First-principles data

Task: estimate the DFT (r2SCAN) result for the recoil ejection of AlBr2 from the surface of clean Al(111) surface after addition of 4.8 Br/nm² (outward normal recoil direction for the entire AlBr2 unit, held by 1 Al-Al and 1 Al-Br bonds to the surface, Al 0.98 Å below the uppermost atom, 0.83 nm² slab at 0 K).
Answer: pre-recoil average Bader net charge of the bromine atoms bonded to it -0.81 e

Q: What does DFT (r2SCAN) give for the recoil ejection of HfBr from the surface of monoclinic HfO2(-111), OH-terminated with 2.3 terminal and 2.3 bridging groups per nm², where Br substitutes for OH at 3.1 per nm² (HfBr (bridging ligands included) kicked normal to and out of the surface, 5 Hf-O, 1 Hf-Br and 1 Br-Hf bonds to the surface, Hf lying 2.05 Å below the top atom, 1.31 nm² lateral cell, 0 K)?
A: The pre-recoil average Bader net charge of the bromine atoms bonded to it is -0.69 e, the pre-recoil average Bader net charge of the hafnium atoms bonded to it is 2.58 e and the pre-recoil average Bader net charge of the oxygen atoms bonded to it is -1.30 e.